Within r²SCAN, Be3P2 in P-4m2 is found to have a net spin moment of 0.00 μB/atom. fct iron platinum (double counting: fixed, kelvin: 600) was studied in r²SCAN+DMFT at 600 K with a fixed double counting, paramagnetic, where its PM-state E_gap (DMFT) equals 0.0 eV. Within r²SCAN, Ti21N23 in P4/mmm is found to have a shear modulus of 158 GPa and an E of 397 GPa. Within r²SCAN, Ti2Au2AgLiO6 in C2/m is found to have a net spin moment of 0.00 μB/atom. ThCaN2 in R-3m was studied in HSE06, where its hole Fermi surface complexity factor (HSE06) equals 4.2, its smallest eigenvalue of the HSE06 hole effective mass tensor equals 0.70 m_0, its HSE06 hole effective mass along the heaviest direction equals 6.76 m_0, its minimum vertical separation between the two highest valence bands near the VBM (HSE06) equals 0.36 eV, its assured hole Fermi surface complexity factor (HSE06) equals 4.2 and its assured valence-band density of states effective mass at the HSE06 level equals 2.58 m_0. a 2H-copper indium oxide(11-20) slab was studied in r²SCAN, where its specific surface energy equals 1.06 J/m². ordered Mg0.25Zn0.75Se in I-42m was studied in r²SCAN, where its density equals 4.72 g/cm³, its formation energy with respect to competing phases equals 11 meV atom⁻¹ and its cohesive energy E_c equals 3.02 eV/atom. Within G0W0 with spin-orbit coupling, ZrGe8Si3Se24 in P1 is found to have a calculated band gap of 2.38 eV. Within r²SCAN, SnF3 in R-3 is found to have a bulk modulus B of 9 GPa. GaFe8Mn2KAs4 in P2/m was studied in r²SCAN, where its ΔH_f equals -0.14 eV/atom. Within r²SCAN, palladium cobaltate delafossite is found to have a net spin moment of 0.00 μB/atom. ordered W0.5Mo0.5S2 in Pmma was studied in r²SCAN+rVV10, where its net spin moment equals 0.00 μB/atom. Within r²SCAN+rVV10, NaLa2Sb3SeI in C2/m is found to have a bulk modulus B of 48 GPa. Within r²SCAN, a Ta2Cd4O9(3 1 0) slab in Cc is found to have a specific surface energy of 1.02 J/m². Within r²SCAN+D4, Bi3Sb2Br2F13 in Cc is found to have a volume per atom of 16.5 A^3/atom. V2Ni9O12 in C2/m was studied in r²SCAN+U, where its density equals 6.23 g/cm³ and its formation energy with respect to competing phases equals 34 meV atom⁻¹. tetragonal silicon disulfide in I-42d was studied in r²SCAN+rVV10, where its hole effective mass in the lightest direction equals 1.28 m_0, its hole effective mass in the heaviest direction equals 1.31 m_0, its depth of the highest opposite-spin valence state below the valence band maximum equals 0.00 eV and its VB1–VB2 splitting at the VBM equals 0.64 eV. a CaCs2Cl4(1 0 0) slab in I4/mmm was studied in r²SCAN, where its specific surface energy equals 0.20 J/m². Within r²SCAN, TiCoPtGa in F-43m is found to have a shear modulus of 73 GPa and an E of 194 GPa. K2SiO3 (potassium metasilicate) in Cmce was studied in r²SCAN, where its shear modulus equals 27 GPa and its E equals 67 GPa. Fe7Ge4 in Cmcm was studied in r²SCAN (remark: the magnetic order is undecided), where its largest site-resolved magnetic moment equals 2.80 μB, its net magnetization equals 1.03 T, its magnitude of the spin polarisation P at the Fermi energy equals 60 % and its lowest energy among non-FM spin configurations, referenced to FM equals -1 meV per magnetic atom. A neutral neodymium vacancy in Os3Nd2CaSi9 in I4mm was studied in r²SCAN (remark: 4f moments left out), where its ΔM_tot per vacancy equals 0.00 μB. Within HSE06, In3SeS2 in Cmcm is found to have a calculated minimum direct band gap of 1.54 eV and a calculated band-gap energy (incl. SOC) of 1.53 eV. YBaB12 in P4/mmm was studied in r²SCAN+rVV10, where its density equals 4.09 g/cm³, its formation energy with respect to competing phases equals 0 meV atom⁻¹, its cohesive energy E_c equals 6.37 eV/atom and its total DOS at the Fermi energy equals 0.07 per eV per atom. Nb2Ti2Cu3O12 in Pn-3 was studied in r²SCAN+U, where its density equals 5.35 g/cm³. Within r²SCAN+rVV10, ordered Mg0.25Cd0.75Se in P-43m is found to have a net spin moment of 0.00 μB/atom. Within r²SCAN, Co3Ir2Ga4Al in C2/m is found to have a shear modulus of 91 GPa and an E of 238 GPa. Within r²SCAN+rVV10, a neutral germanium vacancy in stannite CdAg2GeSe4 is found to have a ΔM_tot per vacancy of 1.99 μB. Within r²SCAN, Fe2RhSi6 in Cmmm (no spin) is found to have a ΔH_f of -0.21 eV/atom. HfCeO2N in Pna2_1 was studied in r²SCAN, where its shear modulus equals 99 GPa and its E equals 252 GPa. Within r²SCAN+U, NiCaO3 in R-3 is found to have a shear modulus of 59 GPa and an E of 157 GPa. an Ag23PbHgO32P7(1 -1 1) slab in P1 was studied in r²SCAN (remark: may be polar), where its specific surface energy equals 0.45 J/m².